Computed values

We ran r²SCAN on CrMnPt6 [#123] (-1% biaxial strain in the (110) plane) and found that its mean density of states in a window of roughly ±0.2 eV centred on E_F is 1.056 states/eV per atom, its electron spin polarization in an energy window around E_F is 42.11 %, its maximum local spin moment is 4.064 Bohr magnetons and its average in-plane stress (tensile positive) is -3.629 GPa.